NaAt·2H2O [P-1, #2] was studied in r²SCAN+rVV10 shifted to the HSE06 gap, where its direct absorption edge (α = 1 μm⁻¹) equals 4.09 eV, its theoretical offset of the absorption onset above the band gap equals 0.10 eV, its direct absorption edge (α = 10 μm⁻¹) equals 4.82 eV, its direct optical absorption coefficient α at λ = 589 nm equals 0.00 per μm and its maximum theoretical PV efficiency for a 0.5-micrometer-thick absorber (direct absorption only) equals 0.0 %. Ag3 Co1 F6 [P2_1/c, #14] was studied in r²SCAN+U, where its modulus of rigidity equals 8.9 GPa, its modulus of elasticity equals 25.5 GPa, its Poisson ratio (ν) equals 0.43, its density equals 6.03 g/cc, its modulus of hydrostatic compression equals 54.3 GPa and its A^U equals 2.7.